{"formula": "NiPtO3 (nickel platinum oxide)", "sg": "R-3, no. 148", "xc": "PBE", "average volume per atom [Å^3/atom]": 11}
{"formula": "YPdAs (yttrium palladium arsenide)", "sg": "P-62m, no. 189", "case": "compare: mixture", "xc": "RPBE", "electronic band gap from the Hammer–Hansen–Nørskov (RPBE) functional [eV]": 0.00}
{"formula": "NbOsSi (niobium osmium silicide)", "sg": "Pnma, no. 62", "xc": "PBE", "ΔHf [eV per atom]": -0.6}
{"formula": "CaBeC (calcium beryllium carbide)", "sg": "Pnma, no. 62", "xc": "r2SCAN", "magnetic moment per atom [Bohr magnetons per atom]": 0.0}
{"formula": "Nb-Ni-Pt compound NbNiPt", "sg": "P42nm, no. 102", "case": "nonmagnetic calculation", "xc": "r2SCAN", "shear modulus [GPa]": 61, "Young's modulus E [GPa]": 167}
{"formula": "chalcopyrite copper gallium telluride", "lab value": "band gap = 1.24 eV (chalcopyrite, direct)", "xc": "HSE06", "calculated minimum direct energy gap [eV]": 1.39}
{"formula": "BaV2OF6", "sg": "Cc", "xc": "r2SCAN", "ΔHf [eV per atom]": -3.5}
{"formula": "Mn2VO4 (manganese vanadium oxide)", "sg": "Imma, no. 74", "xc": "r2SCAN", "ΔHf [eV per atom]": -2.3}